DFT results

amorphous-phase GeSe2, one H2 molecule, at one cell's bottleneck, centred 2.59 Å from the nearest atom of the undisturbed glass, closest contact H to Se 2.77 Å, at the transition state by r²SCAN+rVV10 (remark: a learned potential made the glass) -> sum of the net Bader charges of the molecule's atoms -0.03 e, bond length of the molecule 0.746 Å, greatest distance moved by any atom of the glass 0.38 Å, E_strain (glass) 0.11 eV
the product complex of the gas-phase reaction Hf(MeCp)2(CH3)2 + Si(OH)(CH3)(OSiH3)2 → Hf(OSi(CH3)(OSiH3)2)(MeCp)(CH3)2 + MeCpH, singlet; second reactant: a molecular model of a silanol beside a methyl; surface modeled: a low-k organosilicate; MeCpH: 1-methylcyclopentadiene by ωB97X-D3(BJ) -> H-C bond distance (bond that forms during the reaction) 1.10 Å, H-C Mayer bond order (bond formed by the reaction) 0.90
MgO (Fm-3m), B on Mg's site next to Ga on Mg's site, charge 0, atom: B with 2 O at 1.38 Å and 1 Ga at 1.91 Å, part of the defect by PBEsol ΔSCF on r²SCAN geometries (remark: such values missed their lab check, which had only other elements) -> B 1s BE shift referenced to the boron-on-magnesium defect with charge +1 -2.54 eV
the reaction WOCl4* → WOCl3* + Cl* on Si-terminated tetragonal WSi2(112) precovered with 7.2 H per nm², 1.24 nm² cell by harmonic transition-state theory on rev-vdW-DF2 (remark: this method missed its lab check on clean surfaces' barriers; the layer rearranges into a higher form than its reference, and a lower one may exist; DFT didn't follow the whole path; may be too fast, as any rise to the separated fragments isn't counted) -> log10(k_f/s⁻¹) at 200 °C 4.2, log10(k_f/s⁻¹) at 300 °C 5.7, log10(k_f/s⁻¹) at 400 °C 6.8
dissociation of adsorbed SiCl2I to adsorbed SiCl2 and I on Sc/Si-terminated ScSi(010) (unit cell with c < a < b) by rev-vdW-DF2 (remark: not checked against measurements) -> ΔE_rxn (species adsorbed separately) -1.23 eV
MFM capacitor at V = 0 (film: Pca21 ZrO2 (001), both electrodes: TiN (111) with Ti termination), 8 cation planes thick, rock-salt TiN strained to fit the film, abrupt single-domain model, polarization counted from cubic fluorite, with 1 O removed for each outermost cation at its top interface by r²SCAN+rVV10 (remark: not checked against measurements) -> energy asymmetry between the polar states, E(P_up) − E(P_down) -0.16 J m-2, top-contact voltage for zero energy difference between opposite polarizations, to linear order 0.19 V
α-quartz SiO2(10-10) with 7.6 vicinal silanols per nm², ordered monolayer of the aminosilane C14H16F17NSi (O-H* + R-SiMe2(NMe2) → O-SiMe2R* + HNMe2, R = 1H,1H,2H,2H-perfluorodecyl), 2.55 molecules per nm², 2 per cell by BEEF-vdW on rev-vdW-DF2 geometries (remark: this kind of calculation missed its lab check; such changes were mostly too negative) -> ΔWF upon coating (vacuum-level offset, band bending not included) 0.16 eV
diamond cubic silicon (Fd-3m), (Cr_i + Ga_Si) complex, charge 0, spin 5/2, about C3v symmetry, nucleus: Cr with 9 Si at 2.50 to 2.76 Å and 1 Ga at 2.51 Å, part of the defect and with the most spin by HSE (remark: not checked against measurements) -> ⁵³Cr quadrupole coupling constant 3.07 MHz, quadrupole asymmetry parameter 0.00